Simulation summary

We ran r²SCAN+rVV10 on a surface In atom (bonded to 5 O, and to O of the adsorbate; 1.4 Å below the adsorbate-free surface's top heavy atom) beside reacted acetylacetone (enol) (split into C5H7O2 (on In) and H (on O)) on hydroxylated bixbyite In2O3(111), with 3.4 bridging OH per nm² (coverage 0.56 per nm²) (remark: other products may be lower) and found that its shortest bond length In-O is 2.12 Å, its longest bond length In-O is 2.27 Å and its bond length In-O (to the adsorbate) is 2.22 Å.